DFT results

DFT (r2SCAN) predicts that ordered Rb0.5K0.5CdAs (11-20) (space group P-3m1, No. 164) (9.0 Å thick film) has a surface energy σ of 0.47 J/m2.

DFT (r2SCAN) predicts that NbRh (101) (space group P4/mmm, No. 123) (9.1 Å thick film) has a surface energy σ of 2.36 J/m2.

vdW-DF2 predicts that PdAgZn2 (110) (space group P4/mmm, No. 123) (6.0 Å thick film) (remark: doubtful: it includes the strain energy of another functional's geometry) has a surface energy σ of 0.79 J/m2.

PET-OMat-S (machine-learned potential) predicts that ordered Zr0.5Ti0.5NbN2 (11-20) (space group P3m1, No. 156) (6.0 Å thick film) has a surface energy σ of 2.17 J/m2.